Simulation summary

Task: estimate the DFT-r2SCAN result for cubic mercury(II) fluoride.
Answer: formation energy -1.6 eV per atom
In experiments on it, the formation enthalpy is -422.58 kJ/mol (298 K).

Task: estimate the DFT-r2SCAN result for Sc2Mn3Co (C2/m).
Answer: formation energy -0.2 eV per atom